Simulation summary

3-layer MoSe₂ slab with the stacking sequence AbA BcB AbA, sites labeled bottom to top, uppercase for anions, carriers induced equally by top and bottom gates, Fermi-Dirac occupations at 300 K, frozen geometry, potential in the vacuum above minus that below, each extrapolated to midway between the highest and lowest atoms; rev-vdW-DF2 with spin-orbit coupling (remark: the same calculation in r2SCAN+rVV10 missed its lab check); electrostatic potential difference across the stack at a hole concentration of 3×10¹³ cm⁻² 0.0 mV; electrostatic potential difference across the stack at a hole concentration of 1×10¹³ cm⁻² 0.0 mV; electrostatic potential difference across the stack at a hole concentration of 0.3×10¹³ cm⁻² 0.0 mV; electrostatic potential jump in the absence of free carriers 0.0 mV; potential step ΔV at 0.3×10¹³ cm⁻² electron doping 0.0 mV; potential step ΔV at 1×10¹³ cm⁻² electron doping 0.0 mV
an antiparallel bilayer of MoSe2 on WSe2 in AbA CbC stacking, sites lettered from the bottom, anions in capitals, strained to a common lattice, doped by two symmetric gates, carriers at 300 K, atoms held fixed, steps are vacuum above minus below, each extrapolated to the plane midway between the outermost atoms; rev-vdW-DF2 with spin-orbit coupling (remark: the same calculation in r2SCAN+rVV10 missed its lab check); electrostatic potential difference across the stack at a hole concentration of 3×10¹³ cm⁻² -202.8 mV; electrostatic potential difference across the stack at a hole concentration of 1×10¹³ cm⁻² -120.2 mV; electrostatic potential difference across the stack at a hole concentration of 0.3×10¹³ cm⁻² -63.8 mV; electrostatic potential jump in the absence of free carriers -39.0 mV; potential step ΔV at 0.3×10¹³ cm⁻² electron doping -48.6 mV; potential step ΔV at 1×10¹³ cm⁻² electron doping -67.9 mV
parallel-stacked 4-layer WSe₂ with an AbA BcB AbA BcB sequence, sites labeled bottom to top, uppercase for anions, carriers induced equally by top and bottom gates, Fermi-Dirac occupations at 300 K, frozen geometry, potential in the vacuum above minus that below, each extrapolated to midway between the highest and lowest atoms; rev-vdW-DF2 with spin-orbit coupling (remark: the same calculation in r2SCAN+rVV10 missed its lab check); electrostatic potential difference across the stack at a hole concentration of 3×10¹³ cm⁻² -12.7 mV; electrostatic potential difference across the stack at a hole concentration of 1×10¹³ cm⁻² -27.5 mV; electrostatic potential difference across the stack at a hole concentration of 0.3×10¹³ cm⁻² -44.8 mV; electrostatic potential jump in the absence of free carriers -53.1 mV; potential step ΔV at 0.3×10¹³ cm⁻² electron doping -54.2 mV; potential step ΔV at 1×10¹³ cm⁻² electron doping -51.6 mV
few-layer InSe (3 layers, stacking order AbbA-BccB-CaaC), sites labeled bottom to top, uppercase for anions, carriers induced equally by top and bottom gates, Fermi-Dirac occupations at 300 K, frozen geometry, potential in the vacuum above minus that below, each extrapolated to midway between the highest and lowest atoms; r2SCAN+rVV10 (remark: this method missed its lab check); electrostatic potential difference across the stack at a hole concentration of 3×10¹³ cm⁻² -5.0 mV; electrostatic potential difference across the stack at a hole concentration of 1×10¹³ cm⁻² -2.9 mV; electrostatic potential difference across the stack at a hole concentration of 0.3×10¹³ cm⁻² -1.9 mV; electrostatic potential jump in the absence of free carriers -1.4 mV; potential step ΔV at 0.3×10¹³ cm⁻² electron doping -3.7 mV; potential step ΔV at 1×10¹³ cm⁻² electron doping -7.9 mV